Simulation summary

| Crystal | Space group | Case | Theory | Result |
|---|---|---|---|---|
| CdMgSeS | I4₁md, no. 109 | - | hybrid DFT (HSE06) | theoretical Eg (direct) 2.041 eV |
| ordered Si₀.₅Ge₀.₅O₂ | Cc, no. 9 | +1.6% biaxial strain in (001), no Poisson relaxation | r2SCAN0 | theoretical Eg (direct) 7.783 eV |
| TlLi₂I₃ | P4̄m2, no. 115 | under 4 GPa | DD-RSH-CAM+SOC | theoretical Eg (direct) 4.307 eV |
| LuScN2 | C2/m | - | DFT (r2SCAN) | theoretical Eg (direct) 0.752 eV |
| CdMgTeS | Pm, no. 6 | [001]–[010] shear strain: +1.8% | B1WC | theoretical Eg (direct) 1.999 eV; energy relative to the unstrained structure 0.339 meV/atom; shear stress 0.216 GPa |
| NbAu₃SeTe₃ | R3m, no. 160 | - | TPSSh | theoretical Eg (direct) 1.821 eV |
| ReBa₂KO₆ | Fm3̄m, no. 225 | - | DFT (r2SCAN) | theoretical Eg (direct) 2.255 eV |
| Ga₅P₂As₂Sb | Imm2, no. 44 | lattice parameters set to Al₅P₂As₂Sb values | B3LYP | theoretical Eg (direct) 1.456 eV |